Calculated properties

Crystal & Case & Theory & Remark & Result \\
\hline
Ba-doped SrTiO₃ perovskite (1 Ba replacing Sr per 4 f.u.) & (001) film at +2% biaxial strain, space group Pmm2, pseudocubic axes a ≤ b & PBEsol on r²SCAN+rVV10 geometries & not checked against measurements; functionals give different space groups; for one orientation of the dopants & site-averaged aa component of the Ba Born effective charge tensor 2.78 e; bb component of the Born effective charge tensor averaged over Ba sites 2.78 e; mean barium Born dynamical charge along c 2.70 e; site-averaged aa component of the Sr Born effective charge tensor 2.60 e; bb component of the Born effective charge tensor averaged over Sr sites 2.60 e; mean strontium Born dynamical charge along c 2.54 e \\
aqueous cleavage of the Si-O bond of Si(OH)3-OAl(OH)3⁻ (a cluster model of a silicate of Al) by water (helped by H3PO4) & with 3 extra explicit water molecules and 1 M etchant, via an associative route & ωB97M-V/SMD//B3LYP-D4 & this method missed its lab check; the change with temperature is unreliable; the metal has fewer neighbors than in many solids, so may react far more easily than its film; the metal may hold too few waters; forms with a further bridge, which can be much lower, were left out & largest free energy barrier at 80 °C measured from the reactants or any preceding minimum 80.3 kJ/mol; log10 of the reaction rate per bond in 1/s from the Eyring equation at 80 °C with 1 M etchant 1.0; largest free energy barrier at 160 °C measured from the reactants or any preceding minimum 99.0 kJ/mol; log10 of the reaction rate per bond in 1/s from the Eyring equation at 160 °C with 1 M etchant 1.0 \\